{"formula": "CsRb2GaOS2", "sg": "P21/c", "xc": "DFT (r2SCAN)", "electronic part of the relative permittivity at the r²SCAN level": 3.31}
{"formula": "MgC2", "sg": "P42/mnm, #136", "xc": "hybrid DFT (HSE06)", "theoretical VBM–CBM gap [eV]": 3.79}
{"formula": "LiMg4Ru2H13", "sg": "P63/mmc, #194", "xc": "r2SCAN+rVV10", "cell volume per atom [Å3/atom]": 8.6}
{"formula": "La2Ti4O11", "sg": "P63, #173", "xc": "DFT (r2SCAN)", "bulk modulus K [GPa]": 145}
{"formula": "Tl2Ga3Al3Te10", "sg": "R32, #155", "case": "temperature: 300", "xc": "DFT (r2SCAN)", "phonon thermal conductivity along the c axis at 300 K from r2SCAN Boltzmann transport calculations [W m-1 K-1]": 0.62}
{"formula": "KMgSb", "sg": "P4/nmm, #129", "xc": "perturbation theory (r2SCAN)", "high-frequency dielectric constant used as input to AMSET": 6.6}
{"formula": "La3Ag3Bi4", "sg": "I-43d, #220", "xc": "DFT (r2SCAN)", "total magnetic moment per atom [μ_B/atom]": 0.00}
{"formula": "La3CrS6", "sg": "Pnnm, #58", "xc": "DFT (r2SCAN)", "remark": "the magnetic order is undecided", "maximum magnetic moment on an individual atom [μ_B]": 2.85, "magnetic polarization J [T]": 0.15, "energy of the lowest non-ferromagnetic order relative to the ferromagnetic state [meV per magnetic atom]": 0.0}